Computed values

Q: What does DFT (r2SCAN) give for ScMgNiRh (No. 99)?
A: The ΔH_f is -0.57 eV/atom.

Q: What does DFT (r2SCAN) give for V4W3Cr2 (No. 12)?
A: The ΔH_f is 0.00 eV/atom.

Task: estimate the DFT (r2SCAN) result for Rh3As2 (No. 115).
Answer: ΔH_f -0.48 eV/atom

Q: What does r²SCAN+rVV10 give for C13H12N4O4 (No. 4)?
A: The ΔH_f is -0.08 eV/atom.